5-atom Pd cluster on CH3-terminated Si(111), with one CH3 per top-layer Si atom, lowest form found, unreacted with the surface / r2SCAN+rVV10 (remark: this method missed its lab check; may include a change of the surface itself; an atom lies within the surface; includes the cost of raising sunken adatoms to the surface; rests on an intact structure that is metastable against reacting with the surface) / Eb/n relative to isolated adatoms (positive = attractive) -1.10 eV / detachment energy of one atom to an isolated adatom -0.13 eV
6-atom Cu cluster on α-cristobalite SiO2(101) at 4.9 F nm⁻², lowest form found, unreacted with the surface / rev-vdW-DF2 (remark: the same calculation in r2SCAN+rVV10 missed its lab check) / Eb/n relative to isolated adatoms (positive = attractive) 1.81 eV / formation energy per atom relative to the bulk metal 1.65 eV / per-atom atomization energy of the supported cluster, to free atoms and the bare surface 1.95 eV / reaction energy for dissociation into adsorbed fragments of 4 and 2 atoms 2.35 eV / reaction energy for dissociation into adsorbed fragments of 3 and 3 atoms 3.48 eV
Cu_6/O-TiN(111) (full O layer on the next N sites), lowest form found, unreacted with the surface / r2SCAN+rVV10 (remark: this method missed its lab check; an idealized termination) / Eb/n relative to isolated adatoms (positive = attractive) 0.78 eV / detachment energy of one atom to an isolated adatom 1.42 eV / formation energy per atom relative to the bulk metal 1.36 eV / per-atom atomization energy of the supported cluster, to free atoms and the bare surface 2.78 eV / reaction energy for dissociation into adsorbed fragments of 4 and 2 atoms 2.13 eV / reaction energy for dissociation into adsorbed fragments of 3 and 3 atoms 1.70 eV